Computed values

Calculations on the (010) surface of CsCuThSe3 in Cmcm with r²SCAN yield an E$_{vac}$ − E$_{VBM}$ of 2.62 eV. With r2SCAN+rVV10, we obtain for monoclinic indium gallium telluride (InGa$_{3}$Te$_{4}$) in P2/m a computed E$_{gap}$ of 1.05 eV.